Simulation summary

Ti6ZrMoC4 in R3m; DFT (PBEsol); volumetric mass density: 5.457 g/cm³; mean NN distance: 2.101 Å; a-axis length: 6.095 Å; unit cell dimension c: 14.82 Å; average distance from the Zr site to its 3 nearest neighbors: 2.224 Å
MgSe2 in Pnnm; r2SCAN meta-GGA; volumetric mass density: 4.362 g/cm³; mean NN distance: 2.486 Å; a-axis length: 5.244 Å; unit cell dimension b: 6.481 Å; unit cell dimension c: 4.082 Å; average distance from the Se site to its 4 nearest neighbors: 2.636 Å
HfSnO4 in P-42_1m; r2SCAN meta-GGA; volumetric mass density: 8.090 g/cm³; mean NN distance: 2.068 Å; a-axis length: 4.799 Å; unit cell dimension c: 6.438 Å; average distance from the Sn site to its 6 nearest neighbors: 2.071 Å
Sc3P2Se in Immm; r2SCAN meta-GGA; volumetric mass density: 3.961 g/cm³; mean NN distance: 2.629 Å; a-axis length: 3.780 Å; unit cell dimension b: 5.361 Å; unit cell dimension c: 11.41 Å; average distance from the P site to its 6 nearest neighbors: 2.651 Å
Sc2GaAlN4 in I-4; DFT (PBEsol); volumetric mass density: 4.025 g/cm³; mean NN distance: 1.962 Å; a-axis length: 4.681 Å; unit cell dimension c: 9.139 Å; average distance from the Sc site to its 4 nearest neighbors: 2.086 Å
CaPbTe2 in P4/mmm; HSE06 hybrid DFT; volumetric mass density: 6.196 g/cm³; mean NN distance: 3.228 Å; a-axis length: 4.566 Å; unit cell dimension c: 6.460 Å; average distance from the Pb site to its 6 nearest neighbors: 3.229 Å
Cd2Zn2STe2Se in Pm; HSE06 hybrid DFT; volumetric mass density: 5.345 g/cm³; mean NN distance: 2.531 Å; a-axis length: 7.461 Å; unit cell dimension b: 4.289 Å; unit cell dimension c: 7.467 Å; β (conventional cell): 110.2 deg
KGaSe2 in I-42d; r2SCAN meta-GGA; volumetric mass density: 3.836 g/cm³; mean NN distance: 2.628 Å; a-axis length: 7.273 Å; unit cell dimension c: 8.732 Å; average distance from the K site to its 4 nearest neighbors: 3.261 Å
NaTlFe2Te4 in C2; DFT (PBEsol); volumetric mass density: 6.234 g/cm³; mean NN distance: 2.680 Å; a-axis length: 7.434 Å; unit cell dimension b: 11.95 Å; unit cell dimension c: 5.620 Å; β (conventional cell): 115.0 deg
Cs2Ag2HfSeS3 in P1; HSE06 hybrid DFT; volumetric mass density: 4.992 g/cm³; mean NN distance: 2.733 Å; a-axis length: 6.233 Å; unit cell dimension b: 6.259 Å; unit cell dimension c: 7.785 Å; mean bond length at the Se site for 3-fold coordination: 2.655 Å
NaAcPH in P4/nmm; HSE06 hybrid DFT; volumetric mass density: 5.641 g/cm³; mean NN distance: 2.747 Å; a-axis length: 4.222 Å; unit cell dimension c: 9.313 Å; average distance from the Na site to its 4 nearest neighbors: 2.926 Å
Ag2ZnSiSe2S2 in Pc; r2SCAN meta-GGA; volumetric mass density: 4.923 g/cm³; mean NN distance: 2.296 Å; a-axis length: 6.600 Å; unit cell dimension b: 7.203 Å; unit cell dimension c: 10.01 Å; β (conventional cell): 131.1 deg
Ti8Pd in I4/mmm; DFT (PBEsol); volumetric mass density: 5.613 g/cm³; mean NN distance: 2.744 Å; a-axis length: 9.783 Å; unit cell dimension c: 3.025 Å; mean distance between the Ti site and its first-shell neighbors: 2.877 Å
Hg6SSeTe4 in P3m1; r2SCAN meta-GGA; volumetric mass density: 7.680 g/cm³; mean NN distance: 2.748 Å; a-axis length: 4.526 Å; unit cell dimension c: 22.25 Å; average distance from the Hg site to its 4 nearest neighbors: 2.778 Å
rock-salt YN in Fm-3m, +1.5% biaxial strain in the (001) plane; HSE06 hybrid DFT; volumetric mass density: 5.749 g/cm³; mean NN distance: 2.422 Å; shortest Y–neighbor distance in the first coordination shell: 2.422 Å; distance from yttrium to the furthest atom in its first coordination sphere: 2.477 Å; out-of-plane strain ε_⊥ for the (001) orientation: -0.782 % [observed: unstrained YN (cubic, Fm-3m): density = 5.87 g/cm³]
ordered CdS0.6Se0.4 in I-4m2; r2SCAN meta-GGA; volumetric mass density: 5.072 g/cm³; mean NN distance: 2.581 Å; a-axis length: 4.233 Å; unit cell dimension c: 29.82 Å; average distance from the Cd site to its 4 nearest neighbors: 2.590 Å
ordered Mg0.75Hg0.25S in P-43m, -2.25% uniaxial strain along [001]; r2SCAN meta-GGA; volumetric mass density: 3.580 g/cm³; mean NN distance: 2.460 Å; shortest Mg–neighbor distance in the first coordination shell: 2.445 Å; distance from magnesium to the furthest atom in its first coordination sphere: 2.445 Å; average transverse strain: 0.945 %
InB3N3As in R3m; r2SCAN meta-GGA; volumetric mass density: 5.382 g/cm³; mean NN distance: 1.617 Å; a-axis length: 3.053 Å; unit cell dimension c: 30.30 Å; average distance from the In site to its 3 nearest neighbors: 2.063 Å
Y2Pd2Ge in Immm; r2SCAN meta-GGA; volumetric mass density: 7.517 g/cm³; mean NN distance: 2.741 Å; a-axis length: 4.396 Å; unit cell dimension b: 5.609 Å; unit cell dimension c: 8.300 Å; average distance from the Y site to its 15 nearest neighbors: 3.276 Å
Ta3MoGe2C2 in P3m1; r2SCAN meta-GGA; volumetric mass density: 12.05 g/cm³; mean NN distance: 2.306 Å; a-axis length: 3.246 Å; unit cell dimension c: 12.20 Å; average distance from the Ge site to its 12 nearest neighbors: 2.963 Å
Cs3GaF6 in P-1; DFT (PBEsol); volumetric mass density: 4.746 g/cm³; mean NN distance: 2.221 Å; a-axis length: 6.491 Å; unit cell dimension b: 6.495 Å; unit cell dimension c: 6.673 Å; mean bond length at the Cs site for 6-fold coordination: 2.994 Å
Sr2MoH2 in Fmmm; r2SCAN meta-GGA; volumetric mass density: 3.814 g/cm³; mean NN distance: 2.687 Å; mean bond length at the Mo site for 20-fold coordination: 3.920 Å
CaMgIn4O8 in Pm; r2SCAN meta-GGA; volumetric mass density: 5.567 g/cm³; mean NN distance: 2.095 Å; a-axis length: 6.430 Å; unit cell dimension b: 4.239 Å; β (conventional cell): 90.52 deg; mean bond length at the Mg site for 5-fold coordination: 2.300 Å
SrO2 in P4_2/mnm; HSE06 hybrid DFT; volumetric mass density: 4.346 g/cm³; mean NN distance: 1.743 Å; a-axis length: 4.337 Å; unit cell dimension c: 4.860 Å; min. NN distance for Sr: 2.346 Å [observed: SrO2 (tetragonal, I4/mmm): density = 4.71 g/cm³ (X-ray density)]
CsPbSbBr6 in P312; r2SCAN meta-GGA; volumetric mass density: 3.918 g/cm³; mean NN distance: 2.942 Å; a-axis length: 7.588 Å; unit cell dimension c: 8.001 Å; average distance from the Pb site to its 6 nearest neighbors: 3.038 Å
VGa in Cmcm; r2SCAN meta-GGA; volumetric mass density: 7.199 g/cm³; mean NN distance: 2.527 Å; a-axis length: 2.687 Å; unit cell dimension b: 10.04 Å; unit cell dimension c: 4.126 Å; average distance from the V site to its 11 nearest neighbors: 2.727 Å
Ca3MnC4 in C2/m; r2SCAN meta-GGA; volumetric mass density: 2.929 g/cm³; mean NN distance: 1.859 Å; a-axis length: 15.10 Å; unit cell dimension b: 3.650 Å; unit cell dimension c: 4.784 Å; β (conventional cell): 106.3 deg
Ti4Pt4Sn3Si in P-43m; r2SCAN meta-GGA; volumetric mass density: 9.860 g/cm³; mean NN distance: 2.610 Å; a-axis length: 6.112 Å; mean bond length at the Sn site for 4-fold coordination: 2.687 Å; mean bond length at the Si site for 4-fold coordination: 2.533 Å
YAuIn5 in P4/mmm; r2SCAN meta-GGA; volumetric mass density: 8.363 g/cm³; mean NN distance: 2.963 Å; a-axis length: 4.770 Å; unit cell dimension c: 7.503 Å; average distance from the Au site to its 8 nearest neighbors: 2.855 Å
Li2YScSeS3 in Pm; r2SCAN meta-GGA; volumetric mass density: 3.375 g/cm³; mean NN distance: 2.644 Å; a-axis length: 6.609 Å; unit cell dimension b: 3.839 Å; unit cell dimension c: 6.676 Å; β (conventional cell): 110.3 deg
Ta3TiW4 in P4/mmm; r2SCAN meta-GGA; volumetric mass density: 16.60 g/cm³; mean NN distance: 2.779 Å; a-axis length: 3.217 Å; unit cell dimension c: 12.82 Å; average distance from the Ti site to its 8 nearest neighbors: 2.766 Å
HgZn5S3Se3 in P3m1; r2SCAN meta-GGA; volumetric mass density: 5.376 g/cm³; mean NN distance: 2.396 Å; a-axis length: 3.963 Å; unit cell dimension c: 19.54 Å; average distance from the Hg site to its 4 nearest neighbors: 2.530 Å